monoclinic SnGeSb$_{2}$Te$_{5}$ (Cm), Li$_{i}^{0}$ defect, 36-atom supercell, referenced to the pure elements | DFT-PBEsol | formation energy -1.74 eV
orthorhombic GaAlNP (Pmc2$_{1}$) | PET-OMAD-S (machine-learned potential) | formation energy -0.60 eV per atom
orthorhombic Cd$_{3}$WN$_{4}$ (Pmn2$_{1}$) | PET-OMat-S (machine-learned potential) | shear modulus (Hill average) 36.80 GPa | Young's modulus (Hill average) 99.33 GPa | highest zone-centre vibration of the computed cell 859.2 cm⁻¹ | Poisson's ratio (Hill average) 0.350 | longitudinal speed of sound in a polycrystal 4.591 km/s | transverse speed of sound in a polycrystal 2.207 km/s
WPI (P63mc), sheet, 2 layers | r²SCAN+rVV10 (remark: doubtful) | work function 3.08 eV